DFT results

We ran HSE on La on Hf's site next to W on Hf's site in monoclinic HfO2 (P21/c) (charge +2, spin 1/2, about C1 symmetry, nucleus: Hf with 7 O at 2.01 to 2.24 Å, 2.22 Å from the atom with the most spin) (remark: the isotropic part lacks core polarization) and found that its principal component of A(¹⁷⁷Hf) with the smallest absolute value is -7.95 MHz, its ¹⁷⁷Hf A-tensor eigenvalue of intermediate magnitude is -8.13 MHz and its ¹⁷⁷Hf principal hyperfine coupling constant (largest in magnitude) is -9.34 MHz.